periclase (magnesium monoxide), Pb-on-Mg substitution (Pb_Mg), charge +1, spin 1/2, about Oh symmetry, nucleus: Mg with 6 O at 2.06 to 2.16 Å, 3.06 Å from the atom with the most spin, mean of 12 alike by HSE => ²⁵Mg quadrupolar coupling constant C_Q 2.36 MHz, quadrupolar asymmetry parameter η_Q 0.32, site spin magnetisation (Voronoi-cell integration) -0.002 electrons
hafnium zirconate (HfZrO4) [Pc, No. 7], Mg–Y defect pair (Mg_Hf–Y_Hf), polar orthorhombic phase, Hf and Zr in alternate (001) planes, charge 0, spin 1/2, about C1 symmetry, nucleus: Mg with 6 O at 1.98 to 2.32 Å, part of the defect, 3.04 Å from the atom with the most spin by HSE (remark: a lower, rearranged state exists) => ²⁵Mg quadrupolar coupling constant C_Q 9.49 MHz, quadrupolar asymmetry parameter η_Q 0.43, site spin magnetisation (Voronoi-cell integration) 0.001 electrons
α-aluminum(III) oxide [R-3c, No. 167], C–Mg defect pair (C_Al–Mg_Al), charge +1, spin 1/2, about C1 symmetry, nucleus: Mg with 6 O at 1.94 to 2.27 Å, part of the defect, 1.96 Å from the atom with the most spin by HSE => ²⁵Mg quadrupolar coupling constant C_Q 7.58 MHz, quadrupolar asymmetry parameter η_Q 0.57, site spin magnetisation (Voronoi-cell integration) -0.002 electrons, net s-electron spin within the atom's projector augmented-wave sphere -0.001 electrons, site-projected net spin of p character (PAW sphere) -0.001 electrons
β-Ga2O3 [C2/m], C on O's site next to Mg on Ga's site, charge +2, spin 1/2, on the O site with 3 Ga at a mean 1.91 Å and the Ga site with 6 O at a mean 2.00 Å, about C1 symmetry, nucleus: Mg with 5 O at 1.95 to 2.11 Å, part of the defect, 3.64 Å from the atom with the most spin by HSE => ²⁵Mg quadrupolar coupling constant C_Q 13.3 MHz, quadrupolar asymmetry parameter η_Q 0.53, site spin magnetisation (Voronoi-cell integration) 0.007 electrons
h-boron nitride [P6_3/mmc, No. 194], B–Mg defect pair (B_N–Mg_B), at the measured lattice, charge 0, spin 1/2, about C1 symmetry, nucleus: Mg with 3 N at 1.92 to 2.15 Å, part of the defect, 2.28 Å from the atom with the most spin by r2SCAN on HSE06 geometries => ²⁵Mg quadrupolar coupling constant C_Q 19.4 MHz, site spin magnetisation (Voronoi-cell integration) 0.072 electrons